| compound | space group | system | functional | remark | result |
|---|---|---|---|---|---|
| CsAg2Bi | No. 59 | - | PBEsol | - | energy of formation -0.14 eV per atom |
| L12 MnPt3 | No. 221 | ε_biax = +2% in the (111) plane | PBEsol+SOC | - | calculated band gap 0.00 eV |
| magnesium pyrovanadate (Mg2V2O7) | No. 12 | - | r2SCAN | - | lowest optical phonon at the zone centre (negative if imaginary) 74.57 cm⁻¹ |
| Y2ScZn3 | No. 123 | - | HSE06 | - | density of states within about 0.2 eV of the Fermi level 0.705 states/eV per atom |
| ordered Sn0.5Ge0.25Si0.25 | No. 160 | - | GFN1-xTB (tight binding) | - | shear modulus (Hill average) 20.51 GPa; Young's modulus (Hill average) 55.71 GPa; elastic constant C11 96.32 GPa; elastic constant C12 51.98 GPa; elastic constant C13 48.59 GPa; elastic constant C33 98.31 GPa |
| CaAg2Sn3 | No. 191 | - | PBEsol | - | bulk modulus 57 GPa |
| Mo2CrMn3 | R-3m | +0.5% biaxial strain in the (0001) plane | PBEsol | - | volume 12.2 Å³ per atom |
| CaFe2Si2 | I4/mmm | - | r2SCAN | - | density of states within about 0.2 eV of the Fermi level 0.433 states/eV per atom; spin polarisation near the Fermi level 41.24 %; largest spin moment on one atom 2.269 μB |
| ordered GaP0.25As0.25Sb0.5 | No. 115 | - | LDA | - | volume 24.2 Å³ per atom |
| alpha-titanium | - | ε_[1-100] = -0.8%, uniaxial | PBEsol+DMFT | - | largest lasting moment of a d shell in the paramagnet 0.121 μB; largest instantaneous moment of a d shell 1.676 μB; mass enhancement of the quasiparticles 1.204 |
| γ′-Ni3Al | Pm-3m | -1% uniaxial strain along [001] | r2SCAN | - | lowest optical phonon at the zone centre (negative if imaginary) 217.6 cm⁻¹ |
| AgZn2GaS4 | I-42m | - | r²SCAN+D4 | - | calculated band gap 2.09 eV |
| AlLaSn | No. 139 | - | MS-PBEl | doubtful: it includes the strain energy of another functional's geometry | energy of formation -0.61 eV per atom |
| BaSr5SSe3Te2 | Cm | - | r2SCAN | - | lowest optical phonon at the zone centre (negative if imaginary) 51.14 cm⁻¹ |
| Mg4Hg2TeS5 | P1 | - | r2SCAN | - | hole mass (harmonic mean over directions) 0.515 m_e; highest zone-centre vibration of the computed cell 360.8 cm⁻¹; energy of mixing from Mg2HgTe3 and Mg2HgS3 in the Cc structure 27.69 meV/atom |
| ordered CdS0.25Se0.25Te0.5 | No. 121 | - | TASK | - | hole mass (harmonic mean over directions) 0.325 m_e |
| ordered GaP0.8Sb0.2 | No. 44 | ε_biax = +0.5% in the (100) plane | PET-MAD-S 1.6 (machine-learned potential) | without LO-TO splitting | top optical phonon 370 cm⁻¹ |
| Ba3In2O6 | I4/mmm | -1% uniaxial strain along [110] | PBEsol | - | static permittivity 27.4 |
| rhombohedral antimony | No. 166 | +1% (11-20) biaxial strain, out-of-plane dimension fixed | PBEsol+SOC | - | energy relative to the unstrained cell 1.835 meV/atom; mean in-plane stress, positive in tension 0.963 GPa |
| Ge3Si2 | Imm2 | - | GFN1-xTB (tight binding) | without LO-TO splitting | top optical phonon 426 cm⁻¹ |
| TaRhRu | P63/mmc | - | PET-OMat-S (machine-learned potential) | - | shear modulus (Hill average) 76.74 GPa; Young's modulus (Hill average) 208.5 GPa; elastic constant C11 396.4 GPa; elastic constant C12 232.8 GPa; elastic constant C13 114.8 GPa; elastic constant C33 493.2 GPa |
| Mg6ZnAl | No. 38 | - | PBEsol | - | energy of formation 0.02 eV per atom |
| Ti2AgAl3 | No. 166 | - | r2SCAN | - | lattice constant a 5.231 Å; lattice constant c 12.34 Å; density 4.848 g/cm³; mean distance to the nearest neighbour 2.683 Å |
| CaMgZnAl | No. 216 | at a pressure of 6 GPa | LAK | - | volume 19.4 Å³ per atom |